Computed values

[r²SCAN] AgInSnS4 (#74): computed least direct gap = 1.00 eV